Simulation summary

* YPTeS$_{3}$ (P$\bar{1}$, no. 2): r²SCAN+rVV10 rate of change of the band gap with pressure -328 meV/GPa, calculated dE_g/d ln V 4.07 eV, calculated hydrostatic deformation potential of the lowest direct gap (dE/d ln V) 3.94 eV, bulk modulus (K) 12.4 GPa
* SnRu$_{2}$Sc (P4/mmm, no. 123): r2SCAN imaginary dielectric function ε$_{2}$ (interband only) at 3 eV 16, imaginary dielectric function ε$_{2}$ (interband only) at 5 eV 15
* Bi$_{2}$Pd$_{4}$Ca$_{3}$As$_{2}$ (P$\bar{3}$m1, no. 164): r2SCAN volume per atom 21.9 Å³/atom
* NbTaTiZr (F$\bar{4}$3m, no. 216): r2SCAN formation energy per atom 0.09 eV atom⁻¹